compound  system  functional  remark  result
mono-H-terminated Si(111), one H per top-layer Si  etch step (*Si)SiF3 + H2O(g) → *SiH + SiF3(OH)(g) (H2O breaking the last Si-Si back bond), 1.15 nm² cell  RPBE//r2SCAN+rVV10  not checked against measurements  energy of adsorption before the reaction step (negative if bound) 0.04 eV; reaction energy at infinite separation of both reactants and products -0.91 eV; energy of the adsorbed products relative to the separated reactants, before desorption -0.81 eV; desorption energy of the product molecule -0.10 eV
Cl-covered Si(001)-2×1, with one C atom just under the site  reaction GeH4(g) + Cl* → H* + GeH3Cl(g) (exchange with a surface group; the two bonds swap partners) at a surface Si atom, 2.36 nm² cell  ωB97M-V//r2SCAN+rVV10 with a CCSD(T) cluster correction  not checked against measurements  energy of adsorption before reaction, with negative values for bound states -0.17 eV; E_rxn (separated products vs. separated reactants) 0.22 eV; E(adsorbed products) − E(separated reactants), before desorption -0.05 eV; desorption energy E_des (gaseous product) 0.27 eV